DFT results

r2SCAN meta-GGA run on YPd5As2 (space group Immm) finished: mean net atomic charge of Y from Bader analysis = 1.85 e, mean net atomic charge of Pd from Bader analysis = -0.28 e, mean net atomic charge of As from Bader analysis = -0.23 e
r2SCAN meta-GGA run on Na4PbCl6 (space group Cmcm) finished: mean net atomic charge of Na from Bader analysis = 0.88 e, mean net atomic charge of Pb from Bader analysis = 1.36 e, mean net atomic charge of Cl from Bader analysis = -0.82 e
r2SCAN meta-GGA run on Ti5Os2 (space group R-3m) finished: mean net atomic charge of Ti from Bader analysis = 0.95 e, mean net atomic charge of Os from Bader analysis = -2.38 e
r2SCAN meta-GGA run on Sr2MgNi3Sn4 (space group P-4m2) finished: mean net atomic charge of Sr from Bader analysis = 1.37 e, mean net atomic charge of Mg from Bader analysis = 1.48 e, mean net atomic charge of Ni from Bader analysis = -0.60 e, mean net atomic charge of Sn from Bader analysis = -0.60 e
r2SCAN+rVV10 run on Bi2Sn2Te5 (space group P-3m1) finished: mean net atomic charge of Bi from Bader analysis = 0.71 e, mean net atomic charge of Sn from Bader analysis = 0.61 e, mean net atomic charge of Te from Bader analysis = -0.53 e
r2SCAN meta-GGA run on Cu3Cr4Te8 (space group Imm2) finished: mean net atomic charge of Cu from Bader analysis = 0.20 e, mean net atomic charge of Cr from Bader analysis = 1.00 e, mean net atomic charge of Te from Bader analysis = -0.58 e
r2SCAN meta-GGA run on CaCu2Al3 (space group P6/mmm) finished: mean net atomic charge of Ca from Bader analysis = 1.36 e, mean net atomic charge of Cu from Bader analysis = -1.61 e, mean net atomic charge of Al from Bader analysis = 0.62 e
r2SCAN+rVV10 run on SrYO (space group C2/m) finished: mean net atomic charge of Sr from Bader analysis = 0.41 e, mean net atomic charge of Y from Bader analysis = 1.09 e, mean net atomic charge of O from Bader analysis = -1.50 e
r2SCAN meta-GGA run on KRuIO6 (space group P312) finished: mean net atomic charge of K from Bader analysis = 0.91 e, mean net atomic charge of Ru from Bader analysis = 1.93 e, mean net atomic charge of I from Bader analysis = 3.40 e, mean net atomic charge of O from Bader analysis = -1.04 e
r2SCAN+rVV10 run on Sr2Ag4InBi3 (space group P-4m2) finished: mean net atomic charge of Sr from Bader analysis = 1.43 e, mean net atomic charge of Ag from Bader analysis = -0.35 e, mean net atomic charge of In from Bader analysis = 0.06 e, mean net atomic charge of Bi from Bader analysis = -0.51 e
r2SCAN+U+rVV10 run on KLiWBr6 (space group P-31c) finished: mean net atomic charge of K from Bader analysis = 0.85 e, mean net atomic charge of Li from Bader analysis = 0.91 e, mean net atomic charge of W from Bader analysis = 1.87 e, mean net atomic charge of Br from Bader analysis = -0.61 e
r2SCAN+rVV10 run on C12H12Cl2N2O4S (space group P-1) finished: mean net atomic charge of C from Bader analysis = 0.07 e, mean net atomic charge of H from Bader analysis = 0.31 e, mean net atomic charge of O from Bader analysis = -1.42 e, mean net atomic charge of N from Bader analysis = -1.22 e, mean net atomic charge of S from Bader analysis = 4.05 e, mean net atomic charge of Cl from Bader analysis = -0.21 e
r2SCAN+U+rVV10 run on ZnMn3O7·3H2O (space group R-3) finished: mean net atomic charge of Zn from Bader analysis = 1.45 e, mean net atomic charge of Mn from Bader analysis = 1.99 e, mean net atomic charge of O from Bader analysis = -1.12 e, mean net atomic charge of H from Bader analysis = 0.63 e
r2SCAN meta-GGA run on Sr2Ni2Au (space group Immm) finished: mean net atomic charge of Sr from Bader analysis = 1.27 e, mean net atomic charge of Ni from Bader analysis = -0.66 e, mean net atomic charge of Au from Bader analysis = -1.22 e
r2SCAN meta-GGA run on Cu3Mn3Se8 (space group R-3m) finished: mean net atomic charge of Cu from Bader analysis = 0.52 e, mean net atomic charge of Mn from Bader analysis = 1.17 e, mean net atomic charge of Se from Bader analysis = -0.63 e
r2SCAN+rVV10 run on Cs2LaInBr6 (space group P2_1/c) finished: mean net atomic charge of Cs from Bader analysis = 0.86 e, mean net atomic charge of La from Bader analysis = 2.00 e, mean net atomic charge of In from Bader analysis = 0.75 e, mean net atomic charge of Br from Bader analysis = -0.74 e
r2SCAN meta-GGA run on HfNiRuZn (space group Pmmm) finished: mean net atomic charge of Hf from Bader analysis = 1.56 e, mean net atomic charge of Ni from Bader analysis = -0.62 e, mean net atomic charge of Ru from Bader analysis = -0.99 e, mean net atomic charge of Zn from Bader analysis = 0.04 e
r2SCAN+rVV10 run on C16H14O10 (space group P-1) finished: mean net atomic charge of C from Bader analysis = 0.41 e, mean net atomic charge of H from Bader analysis = 0.41 e, mean net atomic charge of O from Bader analysis = -1.24 e
r2SCAN meta-GGA run on FrBi(CO3)2 (space group C2/c) finished: mean net atomic charge of Fr from Bader analysis = 0.92 e, mean net atomic charge of Bi from Bader analysis = 2.11 e, mean net atomic charge of C from Bader analysis = 2.32 e, mean net atomic charge of O from Bader analysis = -1.28 e
r2SCAN meta-GGA run on SrCu2Au10 (space group Fmmm) finished: mean net atomic charge of Sr from Bader analysis = 1.50 e, mean net atomic charge of Cu from Bader analysis = 0.33 e, mean net atomic charge of Au from Bader analysis = -0.22 e
r2SCAN+rVV10 run on HgNO2 (mercurous nitrite) (space group P2_1/c) finished: mean net atomic charge of Hg from Bader analysis = 0.62 e, mean net atomic charge of N from Bader analysis = 0.53 e, mean net atomic charge of O from Bader analysis = -0.57 e
r2SCAN meta-GGA run on MgVCoRu (space group F-43m) finished: mean net atomic charge of Mg from Bader analysis = 1.58 e, mean net atomic charge of V from Bader analysis = 1.00 e, mean net atomic charge of Co from Bader analysis = -0.93 e, mean net atomic charge of Ru from Bader analysis = -1.65 e
r2SCAN meta-GGA run on Y3Ir2Si2 (space group Pbcm) finished: mean net atomic charge of Y from Bader analysis = 1.64 e, mean net atomic charge of Ir from Bader analysis = -2.07 e, mean net atomic charge of Si from Bader analysis = -0.39 e
r2SCAN+rVV10 run on Fr2KScI6 (space group Fm-3m) finished: mean net atomic charge of Fr from Bader analysis = 0.87 e, mean net atomic charge of K from Bader analysis = 0.80 e, mean net atomic charge of Sc from Bader analysis = 1.82 e, mean net atomic charge of I from Bader analysis = -0.73 e